Computed values

Compound	Symmetry	Case	measured	Method	Remark	Result
bromargyrite (silver bromide)	-	+1% biaxial strain in the (111) plane, other dimensions held	unstrained AgBr (Fm-3m): band gap 2.68 eV (0 K, indirect)	WC	-	calculated energy band gap 0.46 eV
WMoTe4	P-6m2	-	-	LDA	-	electron effective mass 0.41 m_e
Nb2WMoS8	Pmm2	+3% uniaxial strain along [100]	-	PBE+D3(BJ)	doubtful	density of electronic states g(E) within roughly 0.4 eV on either side of the Fermi level 0.439 states/eV per atom
YB2 (yttrium diboride)	P6/mmm	on the lattice of ScB2	-	WC	-	density of electronic states g(E) within roughly 0.2 eV on either side of the Fermi level 0.407 states/eV per atom; mean carrier speed at the Fermi energy 5.347 10⁵ m/s
Zr2V3Pb3Si	P-62m	-	-	PBE	-	formation energy per atom 0.10 eV/atom
trirutile lithium hexafluorotitanate	-	-3% biaxial strain in the (001) plane	-	PBEsol	-	strain energy 7.684 meV/atom; average in-plane stress (tensile positive) -4.008 GPa
MnP-type FeAs	Pnma	-	-	PBEsol	-	distance from iron to the furthest atom in its first coordination sphere 2.458 Å
ZnAl2P2I2	C2	-	-	PBE	-	unit cell dimension a 8.021 Å; unit-cell parameter b 11.60 Å; length of lattice vector c 5.799 Å; crystallographic density Dx 3.622 g cm⁻³; mean nearest-neighbor separation 2.435 Å; β (conventional cell) 132.3 degrees
elpasolite Cs2NaBiF6	Fm-3m	-	-	GW (G0W0 from PBE)	-	calculated energy band gap 7.74 eV
Pb2HfSnO6	P4/mmm	-	-	HSE06	-	calculated energy band gap 3.64 eV
In2Ga3AlAs6	P3m1	-	-	LDA	-	calculated energy band gap 0.00 eV
BiSbSeTe2	R3m	-	-	PBE+D3(BJ)	-	Hill-averaged shear modulus GH 24.55 GPa; Hill Young's modulus EH 60.88 GPa; c11 82.84 GPa; c12 20.02 GPa; c13 26.36 GPa; c33 48.25 GPa